[PET-OMAD-S (machine-learned potential)] Hg3MgS2Se2 [Cmm2] (remark: without LO-TO splitting): highest zone-center phonon frequency = 329 cm-1
[rev-vdW-DF2] ZrAuAl [P-6m2, no. 187] (remark: without LO-TO splitting): highest zone-center phonon frequency = 329 cm-1